DFT results

r2SCAN meta-GGA run on trigonal SrCaLaIn5As6(11-20) slab in P3m1 finished: adsorption energy of whole NH3 in r2SCAN = -1.09 eV
r2SCAN meta-GGA run on monoclinic Hf5TiC6(1 3 1) slab in C2/m finished: adsorption energy of whole NH3 in r2SCAN = -0.94 eV
r2SCAN meta-GGA run on monoclinic Sc5NSe5(1 0 1) slab in C2/m finished: adsorption energy of whole NH3 in r2SCAN = -1.16 eV
r2SCAN meta-GGA run on monoclinic Lu4GaTe3(1 0 -1) slab in P2/c finished: adsorption energy of whole NH3 in r2SCAN = -1.19 eV
r2SCAN meta-GGA run on orthorhombic Ca2ZnGa(0 1 1) slab in Pmc2_1 finished: adsorption energy of whole NH3 in r2SCAN = -0.87 eV
r2SCAN meta-GGA run on tetragonal Sc2AsS(0 0 1) slab in I4_1/amd finished: adsorption energy of whole NH3 in r2SCAN = -0.83 eV
r2SCAN meta-GGA run on monoclinic Y4SiTe3(1 0 -1) slab in P2/c finished: adsorption energy of whole NH3 in r2SCAN = -1.05 eV
r2SCAN meta-GGA run on rhombohedral Y2Mg2Si2Te(11-20) slab in R3m finished: adsorption energy of whole NH3 in r2SCAN = -1.30 eV
r2SCAN meta-GGA run on monoclinic Nd3TaN4(2 2 1) slab in C2/c finished: adsorption energy of whole NH3 in r2SCAN = -0.73 eV
r2SCAN meta-GGA run on orthorhombic Ba2Ca3C3P2(0 1 0) slab in Pnma finished: adsorption energy of whole NH3 in r2SCAN = -1.04 eV
r2SCAN meta-GGA run on tetragonal Ca2ZnN2(1 1 0) slab in I4/mmm finished: adsorption energy of whole NH3 in r2SCAN = -0.59 eV
r2SCAN meta-GGA run on orthorhombic Nb2Mn4Si5(1 0 0) slab in Ibam finished: adsorption energy of whole NH3 in r2SCAN = -1.18 eV